First-principles data

triclinic KFe₂Ge₄O₁₂H (P1̄); r2SCAN+U; K_0: 127 GPa
orthorhombic W₂ZrB₄ (Immm); DFT-r2SCAN; formation enthalpy: -0.62 eV per atom
CoBeB (Pna21); DFT-r2SCAN; calculated band gap E_g: 0.00 eV
orthorhombic HfGe₅ (Cmcm), no spin; DFT-r2SCAN; formation enthalpy: -0.09 eV per atom
monoclinic SiO₇N₂ (P2₁); r2SCAN+rVV10; V/N: 12.2 Å³/atom
orthorhombic GaCu₃O₆ (Pnma); DFT-r2SCAN; V/N: 10.4 Å³/atom
rhombohedral PdNi₄Co₃ (R3̄m), (011̄2) face; DFT-r2SCAN; specific surface energy: 2.29 J m-2
LiCo2Ga (Fm-3m), no spin; DFT-r2SCAN; V/N: 10.9 Å³/atom
rhombohedral BiNi₂Mg (R3m); r2SCAN+rVV10; formation enthalpy: 0.02 eV per atom
triclinic AlBiSe₂F₄ (P1); r2SCAN+rVV10; formation enthalpy: -2.41 eV per atom
monoclinic PdSi₆ (P2₁/m); DFT-r2SCAN; V/N: 18.9 Å³/atom
trigonal ZrGeSiO₆ (P312); DFT-HSE06; calculated band gap E_g: 5.27 eV
rhombohedral TlAsO₃ (R3̄); DFT-HSE06; calculated minimum direct band gap: 3.82 eV
rhombohedral SnCa₃O₄ (R3m); DFT-r2SCAN; V/N: 14.6 Å³/atom
rhombohedral Mo₆TiSe₈ (R3̄); DFT-r2SCAN; V/N: 19.9 Å³/atom
triclinic Mg₂ScSi₂ (P1̄); DFT-r2SCAN; V/N: 20.5 Å³/atom